Computed values

the reaction Rh(cod)(Cp)* → Rh(cyclo[CCHCHCHCH])(cod)* + H* on Rh(111) precovered with 10.2 H per nm², 1.57 nm² cell, cod: 1,5-cyclooctadiene | RPBE//rev-vdW-DF2 (remark: the barrier may be too high, as the path starts above the reactants' lowest state; any barrier to entering the layer is left out) | transition-state energy referenced to the vapour-phase reactant 0.94 eV
the reaction MoF5(g) + 13/8 Si2H6(g) → MoSi2(s) + 5/4 SiF4(g) + 39/8 H2(g) | RPBE//rev-vdW-DF2 (remark: this method missed its lab check, putting depositions too far uphill) | electronic reaction energy ΔE_r -6.71 eV | ΔG_rxn (200 °C, each gas at 1 bar) -8.15 eV | ΔG_rxn (300 °C, each gas at 1 bar) -8.42 eV | ΔG_rxn (400 °C, each gas at 1 bar) -8.69 eV
SiCl2F on δ-Ni2Si(100), Ni-terminated, in the b < a < c axis setting | rev-vdW-DF2 | d_min(Si–Ni), adsorbate Si to surface Ni 2.17 Å | d_min(Cl–Ni), adsorbate Cl to surface Ni 2.31 Å | d(F–Si) in the adsorbate 1.61 Å | maximum Si-Cl bond length within the adsorbate 2.21 Å
F + Ne system (two neutral atoms in free space), lowest state found, impact parameter b = 0, vs. E_cm | scalar-relativistic ωB97M-V (remark: not checked against measurements) | minimum approach distance at an energy of 1000 eV 0.2948 Å | minimum approach distance at an energy of 3000 eV 0.166 Å
HNMe2 adsorbed on bare α-Al2O3(0001), 0.73 intact molecules per nm² | rev-vdW-DF2//r²SCAN+rVV10 | binding energy to the surface (negative if bound) -2.02 eV
alpha-quartz SiO2 [P3221], N on O's site next to S on O's site, charge +1 | r²SCAN | average net Bader charge of 2 silicon atoms at a distance of 1.9 Å from the defect centre 3.19 e | atoms-in-molecules (AIM) charge of one oxygen atom 2.6 Å from the defect's center -1.61 e | atoms-in-molecules (AIM) charge of one oxygen atom 2.7 Å from the defect's center -1.59 e | atoms-in-molecules (AIM) charge of one oxygen atom 2.8 Å from the defect's center -1.61 e | atoms-in-molecules (AIM) charge of one silicon atom 2.8 Å from the defect's center 3.13 e | average net Bader charge of 2 oxygen atoms at a distance of 3.0 Å from the defect centre -1.61 e
anatase O2Ti [I4_1/amd], Ge at the Ti position (Ge_Ti) | HSE | lowest stable defect charge state 0.00 e
clean TiN(100) surface, reaction MoO2Cl2 → MoO2Cl* + Cl* at a full inhibitor layer of ethanethiol (bound by EtSH → C2H5S* + ½ H2; 5.0 per nm²), 1.78 nm² surface unit cell, gas-phase pressure of 10 Pa | transition-state theory on r²SCAN+rVV10 (remark: not checked against measurements; from a constrained structure, not a true saddle; other bonds change too; the product can fall back, so it assumes a further step that takes 1 s; with estimated vibrations) | log10(r_net / s⁻¹) per site at 250 °C, competing reactions neglected 4.1 | log10(r_net / s⁻¹) per site at 400 °C, competing reactions neglected 0.7 | log10(r_net / s⁻¹) per site at 550 °C, competing reactions neglected -2.0
W [Im-3m], free-standing 1.11 nm thick (100) film, 7 atomic layers, 300 K, current along [001] | PBEsol + non-self-consistent spin-orbit coupling on rescaled r²SCAN geometries (remark: not checked against measurements; the relaxation wasn't fully converged; functionals differ widely on its moments) | Sharvin conductance per unit width 9.55 G₀/nm | Sharvin conductance per unit cross section G_Sh/A 0.670 ×10¹⁵ S/m² | ratio of ballistic conductance per cross-sectional area to that of the bulk 0.752 | (σ/τ)/(σ/τ)_bulk at equal constant τ 0.341
Cu2O(100) with 5.6×10¹⁴ cm⁻² bridging OH (copper native oxide model), reaction C5H7O2* + H* → Hacac at a full inhibitor layer of acetylacetone (enol) (bound by Hacac + OH* → C5H7O2* + H2O; 2.8 per nm²), cell footprint 1.43 nm² | transition-state theory on r²SCAN+rVV10 (remark: this method missed its lab check on layers' densities and losses; the saddle may be that of another motion) | log10(r_net / s⁻¹) per site at 150 °C, competing reactions neglected -16.2 | log10(r_net / s⁻¹) per site at 250 °C, competing reactions neglected -9.6 | log10(r_net / s⁻¹) per site at 350 °C, competing reactions neglected -5.1 | log10(r_net / s⁻¹) per site at 450 °C, competing reactions neglected -1.8
a-Si3N4 with 4.3 NH2/nm² and 4.3 NH/nm², Mo(CO)6 adsorbed on a full inhibitor layer of pivalic acid (bound by tBuCOOH + NH2* → C5H9O2* + NH3; 3.4 per nm²), less one molecule per cell,, cell footprint 1.16 nm² | r²SCAN+rVV10 (remark: not checked against measurements; one patch of a glass that a learned potential made; the slab has a lower form) | adsorption energy for molecular (undissociated) adsorption, negative if favourable -0.58 eV
vacuum-separated ZrO2 (100) slab containing 4 cation planes and constructed from the nonpolar orthorhombic structure (space group Pbcn), indexing cell: 5.0 × 5.6 × 5.2 Å, adsorbates: none | r²SCAN+rVV10 (remark: not checked against measurements; the Pbcn crystal isn't quite a minimum; the film left that phase as it relaxed, and what it became depends on the search) | surface excess energy per unit area relative to the parent crystal, averaged over both sides 1.726 J m⁻² | energy above the bulk monoclinic (P21/c) polymorph 926.5 meV per cation | absolute vacuum-level difference between the two surfaces 0.00 eV
breakdown of CH2NH2 already adsorbed on copper (111) into CH2* and NH2* | harmonic transition-state theory on rev-vdW-DF2 (remark: this method missed its lab check on barriers) | log₁₀ of the forward rate constant k_f (s⁻¹) at 200 °C -0.7 | log₁₀ of the forward rate constant k_f (s⁻¹) at 300 °C 1.7 | log₁₀ of the forward rate constant k_f (s⁻¹) at 400 °C 3.4 | log10 k_b (s⁻¹ per site, unit coverages) at 300 °C 5.3
H-covered Si(001)-2×1, reaction Si3H8(g) + H* → Si2H5* + SiH4(g) (exchange with a surface group; the molecule's Si atom gives one of its own H atoms to the leaving group, and takes the surface's) at a surface Ge atom next to Ge, cell cross-section 2.36 nm² parallel to the surface | transition-state theory on ωB97M-V//r²SCAN+rVV10 (remark: not checked against measurements) | common logarithm of the rate constant in s⁻¹ for the adsorbed reactant to cross the barrier at 800 °C 3.9 | common logarithm of the rate constant in s⁻¹ for the adsorbed reactant to cross the barrier at 1000 °C 5.3
reaction of water with Si(CH2SiH3)(OH)2–CH2SiH3 (model compound for SiC or SiCO) that cleaves the Si–C linkage in aqueous solution, in pure water, 3 extra waters treated explicitly, associative pathway other than the most favorable one found | ωB97M-V/SMD//B3LYP-D4 (remark: this method missed its lab check) | Gibbs free energy barrier at 25 °C (largest rise from the reactants or any preceding minimum) 189.7 kJ/mol
CoAl intermetallic [Pm-3m], V_Co–O complex, O coordinated by 1 Co and 4 Al | PBEsol on rescaled r²SCAN geometries (remark: not checked against measurements; run without spin, though r2SCAN would give the crystal moments) | vacancy trapping energy of interstitial oxygen neglecting zero-point energy (positive when trapping is favorable) 1.91 eV | trapping energy of interstitial oxygen at the vacancy (positive if trapping is favourable, including r2SCAN zero-point energy) 1.91 eV
the gas-phase dissociation AlCl2(OMe)⁻ → AlCl(OMe) + Cl⁻ | ωB97M-V//ωB97X-D3(BJ) (remark: not checked against measurements) | energy of dissociation at 0 K 2.33 eV
indium gallium zinc oxide InGaZnO4 [P2/m], Sn at the In position (Sn_In), Ga and Zn ordered in rows, charge +1, on the In site with 6 O at 2.17 to 2.23 Å, atom: Sn with 6 O at 2.08 to 2.13 Å, part of the defect | r²SCAN ΔSCF (remark: such values missed their lab check, which had only other elements) | ΔE_B(Sn 3d) relative to Sn_Ga (q = +1) -0.27 eV | Sn 3d initial-state CLS vs. Sn_Ga (q = +1) -0.24 eV | final-state component of the Sn 3d CLS (vs. Sn_Ga with q = +1) -0.03 eV
the gas-phase dissociative ionization e⁻ + Mg(SH) → Mg + SH⁺ + 2 e⁻ | CCSD(T)//ωB97X-D3(BJ) (remark: not checked against measurements) | 0 K thermochemical threshold energy 12.31 eV
H2O impurity (one molecule, intact or as two OH) in amorphous 1:3:6 In-Ga-Zn oxide, at a site beside a void where it rests at charge 0 as two hydroxyls, with O bonded to Zn at 1.95 Å, Zn at 1.99 Å, Ga at 2.29 Å, and O bonded to Zn at 1.95 Å, Zn at 2.02 Å | DD-PBE0 (remark: a learned potential made the glass; not checked against measurements, and a related check on crystals missed; one site in one model) | ΔE(molecule → 2 OH) -0.02 eV
the product complex of the gas-phase ligand exchange WOCl4 + Zn(C2H5)2 → WO(C2H5)Cl3 + Zn(C2H5)Cl, singlet | ωB97X-D3(BJ) | r_Zn–Cl (bond formed during the reaction) 2.31 Å | Zn-Cl Mayer bond order (bond formed by the reaction) 0.58
a-HfO2 with a surface OH coverage of 6.7 per nm², reaction OH* + iPrOH → OiPr* + H2O (iPrOH = isopropanol), 1.19 nm² surface unit cell, gas-phase pressure of 10 Pa | transition-state theory on rev-vdW-DF2//r²SCAN+rVV10 (remark: not checked against measurements; one patch of a glass that a learned potential made) | k_B T² d ln k_des/dT for the gaseous product at 250 °C 0.76 eV | decadic logarithm of the rate constant for release of the gaseous product from the surface in s⁻¹ at 250 °C 8.8
second transition state in the aqueous cleavage of the B-O bond of B(OH)2-OPO(OH)2 (a cluster model of borophosphosilicate glass) by HF, 3 further explicit waters, etchant at 1 mol/L, associative path; at this point: B-O breaks | ωB97M-V/SMD//B3LYP-D4 | bond order (Wiberg) of the B–O linkage to the departing fragment 0.23 | IAO net charge q(B) of the central atom 1.02 e | IAO atomic charge on the departing O atom -0.99 e
gaseous MoO2(OH)2, name: dihydroxodioxomolybdenum | B2GP-PLYP-D3(BJ)//ωB97X-D3(BJ) (remark: not checked against measurements) | IE_ad 11.07 eV | vertical electron affinity -0.12 eV | adiabatic EA 1.26 eV | vertical detachment energy (VDE) of the anion 2.15 eV
one Cu atom on free-standing graphene with a 555-777 divacancy | r²SCAN+rVV10 (remark: this method missed its lab check) | E_bind at the most favourable binding site, free-atom reference, positive when bound 1.73 eV | transition-state energy relative to the isolated atom, for passage through the sheet 1.63 eV | most favourable site energy per Cu atom relative to bulk Cu 2.41 eV | E_TS for penetration vs. bulk Cu 5.77 eV | energy change from an adatom on the pristine sheet to the most stable site -1.10 eV | energy at the through-sheet saddle point with respect to an adatom on the defect-free sheet 2.26 eV
indium phosphide InP [F-43m], [100] tensile test at a constant confining pressure of 8 GPa, other stresses relaxed, stress and strain measured from the hydrostatically compressed state | GGA-PBEsol | true axial stress σ_t under 1% tensile strain 0.54 GPa | true axial stress σ_t under 2.5% tensile strain 1.42 GPa | true axial stress σ_t under 5% tensile strain 3.06 GPa | true axial stress σ_t under 7.5% tensile strain 4.93 GPa | true axial stress σ_t under 10% tensile strain 6.97 GPa | true axial stress σ_t under 12.5% tensile strain 9.16 GPa
(000-1) face of SiC (4H polytype) in which every outermost carbon atom carries one hydrogen atom, O atom (in OH; bonded to H, and to C of the surface) of reacted atomic O (turned into OH (with H from the slab, on C)), adsorbed at a surface density of 1.02 × 10¹⁴ per cm² | HSE06 ΔSCF on r²SCAN+rVV10 geometries (remark: other products may be lower) | O 1s XPS binding energy referred to the vacuum level of the surface before adsorption and calibrated to a single measured peak 536.02 eV
Ti(N(CH3)2)2Cp adsorbed on Al-terminated Al3Ti(110) | rev-vdW-DF2 | d_min(Ti–Al), adsorbate Ti to surface Al 3.02 Å | minimum Ti(ads)-Ti(surf) bond distance 3.07 Å | d_min(N–Al), adsorbate N to surface Al 1.97 Å | d(Ti–N) in the adsorbate 2.28 Å | maximum C-N bond length within the adsorbate 1.48 Å | maximum Ti-C bond length within the adsorbate 2.41 Å
an isolated pair of neutral Te and Hg atoms, lowest electronic state found, relative to the separate atoms | scalar-relativistic CCSD(T) (remark: not checked against measurements) | interaction energy ΔE_int at 1.5 Å 39.42 eV | interaction energy ΔE_int at 1.6 Å 25.49 eV | interaction energy ΔE_int at 1.8 Å 10.29 eV | interaction energy ΔE_int at 2 Å 3.732 eV | interaction energy ΔE_int at 2.2 Å 1.048 eV | interaction energy ΔE_int at 2.4 Å 0.121 eV
H:Si(100)-(2×1) with one Si–H bond per dimer atom, ordered monolayer of the alkene C14H28 (Si-H* + R-CH=CH2 → Si-CH2CH2R*, R = dodecyl), 3.38 × 10¹⁴ molecules/cm², 2 per cell | rev-vdW-DF2 (remark: this kind of calculation missed its lab check; such changes were mostly too negative) | vacuum level shift ΔE_vac on coating, excluding band bending -0.71 eV
solid molybdenum formation via MoCl5(g) + 5/4 CH3OH(g) → Mo(s) + 5/4 CO(g) + 5 HCl(g) | CCSD(T) with measured sublimation enthalpies | ΔH(298 K) of reaction 0.17 eV
gas-phase reaction AgCl(NH3) → AgCl + NH3 | CCSD(T)//PBE0-D3(BJ) (remark: not checked against measurements) | BDE at 298 K 128.9 kJ/mol